DFT results

| compound | symmetry | case | theory | remark | total magnetic moment per atom [Bohr magnetons per atom] | expt. |
|---|---|---|---|---|---|---|
| ramsdellite MnO2(001) slab | Pnma, No. 62 | 6.9 Å film | GGA-PBEsol | not the ground state | 1.0 | - |
| Al1 Co1 In1 Mn1 | Imma, No. 74 | - | DFT-LDA | - | 0.6 | - |
| FeCoB | Ima2 | (010) surface, 7.5 Å film | WC | - | 1.0 | - |
| Au4 Cr1(110) slab | I4/m, No. 87 | 4.6 Å film | RPBE | - | 0.8 | - |
| RuCo2 | P-3m1 | (0001) surface, 18.3 Å film | GGA-PBEsol | not the ground state; doubtful | 1.0 | - |
| Co3 Fe2(001) slab | I4/mmm, No. 139 | 14.2 Å film | GGA-PBE | - | 2.1 | - |
| Co1 Pt1 | - | (11-20)-oriented film, about 8 Å thick ({110} on the underlying cubic axes), with Ir for the outermost Co | GGA-PBE | - | 0.9 | - |
| Al1 Mn1 Ni1 Si1 | F-43m, No. 216 | - | GGA-PBEsol | - | 0.1 | - |
| K2NiF4-type Sr2CrO4(001) slab | - | 6.3 Å film | GGA-PBEsol | - | 0.3 | - |
| Hf1 S4 V1 | P2/m, No. 10 | - | GGA-PBE | - | 0.2 | - |
| gupeiite (Fe3Si) | - | - | r2SCAN meta-GGA | - | 1.6 | saturation moment per atom = 1.21 μB (D0_3 (AlFe3 type), 6.5 K) |
| Al1 Bi1 V1(0001) slab | P3_112, No. 151 | 4.8 Å film | GGA-PBE | - | 0.1 | - |
| Ir1 Rh5 | - | (100)-oriented film, about 13 Å thick ({111} on the underlying cubic axes), with Co for the outermost Rh | DFT-LDA | - | 0.6 | - |
| Ba1 Mn2 P2(101) slab | I4/mmm, No. 139 | 10.8 Å film | GGA-PBEsol | - | 0.7 | - |
| O1-CoO2 | P-3m1 | sheet, 1 layer | DFT-LDA | - | 0.3 | - |
| H4 Mg1 Mn1 O4 | - | 2D sheet | LDA+U | not the ground state | 0.5 | - |
| Cu3Au-type Ni3Pt | - | - | LAK | - | 0.8 | saturation moment per atom = 0.415 μB (Cu3Au type, 0 K, ordered state) |
| Al1 Co1 | - | (110)-oriented film, about 8 Å thick, with Ru for the outermost Al | GGA-PBEsol | - | 0.7 | - |
| B2 Co1 Fe1(100) slab | Pmn2_1, No. 31 | 9.0 Å film | GGA-PBEsol | - | 0.3 | - |
| HfVSe4 | C2/m | - | GGA-PBE | - | 0.2 | - |
| Co1 Zn1(10-10) slab | P6/mmm, No. 191 | 11.3 Å film | GGA-PBE | - | 0.7 | - |
| Ge1 Mn1 Nb1(10-10) slab | P-62m, No. 189 | 11.0 Å film | r2SCAN meta-GGA | - | 0.7 | - |
| Co1 Ni1 Ru2(110) slab | Pmmm, No. 47 | 4.2 Å film | r2SCAN meta-GGA | doubtful | 0.5 | - |
| Mn1 Te2 Zr6 | P-62m, No. 189 | - | GGA-PBE | - | 0.2 | - |